monoclinic Te2O2SeS in Pm, No. 6 by CAM-B3LYP => calculated smallest direct gap 5.112 eV, median energy of the optical transitions 7.899 eV
monoclinic C6H9N3S2 in P2_1, No. 4 by HSE06+D3 => calculated smallest direct gap 2.864 eV
monoclinic SrZrSbPO8 in Cm, No. 8 by DD-RSH-CAM => calculated smallest direct gap 7.113 eV
orthorhombic ordered ZnSe0.125Te0.875 in Pmm2, No. 25, +2.4% shear, axes [100] and [001] by vdW-DF => calculated smallest direct gap 1.186 eV
orthorhombic C2Cl4N3P in Cmcm, No. 63, under 2 GPa pressure by evGW0@r²SCAN => calculated smallest direct gap 6.288 eV
monoclinic ZnIn2SnN4 in Pm, No. 6 by HSEsol => calculated smallest direct gap 0.518 eV
ordered SnSe0.75Te0.25, isolated sheet, using the Ge4Se3Te cell parameters by HSEsol (remark: doubtful: the cells may differ in a second way, such as a distortion that only some of them made, so their differences needn't come from the stated change) => calculated smallest direct gap 0.647 eV, hole mass (harmonic mean over directions) 0.095 m_e
monoclinic Mg8TiSi3Se16 in Pm, No. 6 by HSE => calculated smallest direct gap 2.735 eV